Computed values

SnGeSi$_2$O$_8$ (P2/m, No. 10) by r2SCAN+rVV10 → computed largest energy gap near the Fermi level 3.456 eV, computed energy separation between the highest filled and lowest empty states 3.456 eV
Au6In5Bi (R32) by PET-OMat-S (machine-learned potential) → max. Γ phonon freq. (computed cell) 141.1 cm⁻¹, energy of mixing ΔE$_{mix}$ (reference states: AuBi and AuIn, both in space group P63/mmc) -4.345 meV/atom
Cd$_4$Hg$_3$ZnS$_8$ (Pm, No. 6), Va$_{\mathrm{S}}^{×}$ (site 7 of 8), relative to the pure elements, supercell of 32 atoms by DFT (r2SCAN) → formation enthalpy 2.97 eV
AgCu$_5$Zn$_4$ (P4/mmm, No. 123), (110)-oriented surface, slab thickness = 4.2 Å by DFT-PBEsol (remark: doubtful: the cells may differ in a second way, such as a distortion that only some of them made, so their differences needn't come from the stated change) → surface energy σ 1.27 J/m2